DFT results

Crystal & Space group & Case & Functional & Remark & Result \\
\hline
NbW3S7Se & P3m1 & Br substituting for Se, 1 in 4 & DFT (LDA) & - & average DOS within approximately ±0.4 eV of the Fermi level 0.167 states/eV per atom \\
Co₄Ir₂MoTa & Amm2 & point defect Ir(Mo)⁰, 32-atom host supercell, chemical potentials taken from the elemental phases & DFT-PBEsol & - & formation energy 1.13 eV \\
WAl4 & Cm & Ge substituting for Al (site 2 of 7), 1 in 24 & DFT-r2SCAN & - & ΔE_sub 0.50 eV \\
NpSbSe & P4/nmm & point defect Nᵢ⁰, 24-site supercell & DFT-HSE06 & - & average DOS within approximately ±0.4 eV of the Fermi level 0.209 states/eV per atom; spin polarisation in the vicinity of the Fermi level 34.93 %; total spin magnetic moment of the cell 29.98 Bohr magnetons; largest local magnetic moment (spin contribution) 3.681 Bohr magnetons \\
Sn₂Hf₂S₃Se₅ & P3m1 & point defect v(Hf)⁰ (next to 6 Se), 36-atom host supercell, chemical potentials taken from the elemental phases & DFT (LDA) & doubtful: it includes the strain energy of another functional's geometry & formation energy 7.47 eV \\
PtSn₂S₆ & C2/m & - & r2SCAN+D3(BJ) & - & calculated energy band gap 1.54 eV \\
Ga₄Zn₂Y₃ & C2/m & point defect Ta(Y) (site 2 of 2), 1-in-9 replacement & PET-OMAD-S (machine-learned potential) & - & ΔE_sub 2.04 eV \\
K4AgCl5 & I4 & (100) surface, 14.3 Å film & DFT-r2SCAN & - & ionization potential (IP) 5.35 eV \\
Nb₃CoS₆ & P6₃22 & point defect Zr(Nb) (site 1 of 2), 1-in-12 replacement & PET-OMat-S (machine-learned potential) & - & ΔE_sub -0.87 eV \\
NbW & Cmmm & - & WC & - & calculated energy band gap 0.00 eV \\
Ti4MnCo5 & P4/mmm & - & DFT-r2SCAN & - & net magnetic moment μ 0.78 μB per atom \\
In₂Ti₂N & R-3m & - & SevenNet-0 (machine-learned potential) & - & volume 16.8 Å³ per atom \\
Ti2WSi2 & P4/mbm & - & OFR2 & - & volume 14.5 Å³ per atom \\
MgSc2Co & P4/mmm & - & PET-OMat-S (machine-learned potential) & - & Voigt–Reuss–Hill shear modulus 34.50 GPa; E_Hill 87.29 GPa; C11 132.9 GPa; C12 33.88 GPa; C13 44.05 GPa; C33 69.57 GPa \\
fergusonite NbLuO₄ & C2/c & point defect Re(Lu), 1-in-4 replacement & r2SCAN+D3(BJ)-ATM & - & total spin magnetic moment of the cell 2 Bohr magnetons \\
ZrY₂As₃ & I4/mmm & (110) facet, t_film = 11.2 Å & DFT-r2SCAN & - & surface energy γ 0.67 J/m^2 \\
Rh₂Sc₇Se₂ & Imm2 & - & DFT-PBEsol & - & θD^el 349.0 K \\
CaY2As2 & P4/mbm & (100) surface, 11.6 Å film & sX-LDA & doubtful: this k-mesh is coarse for a metal & workfunction 3.78 eV \\
PtGeTe & Pca2₁ & (010) facet, t_film = 6.3 Å & HISS & - & calculated energy band gap 1.04 eV \\
NbNiO₄ & I4₁md & (100) facet, t_film = 9.8 Å & HISS & doubtful: it includes the strain energy of another functional's geometry & surface energy γ 0.75 J/m^2 \\
Mg4IrRhSn2 & P-6m2 & neutral Sn vacancy (next to 3 Rh), 32-atom cell & DFT-r2SCAN & - & average DOS within approximately ±0.4 eV of the Fermi level 0.418 states/eV per atom \\
Mo₃Ti₂Si₃ & Ibam & - & r2SCAN+D3(BJ) & - & volume 14.3 Å³ per atom \\
W₆Ta & - & film with its surfaces parallel to the (10-10) planes, around 10 Å thick, {541} surface in the parent cubic setting, substitutional Nb on the outermost W sites & DFT-PBEsol & - & mean nearest-neighbor separation 2.667 angstrom; distance between the outermost atomic planes 9.526 angstrom; nearest-neighbour separation between a substitutional atom and the host film 2.586 angstrom \\
Ni₃Mg₂P & P6₃/mmc & (10-10) facet, t_film = 4.2 Å & DFT-r2SCAN & - & average DOS within approximately ±0.2 eV of the Fermi level 0.683 states/eV per atom \\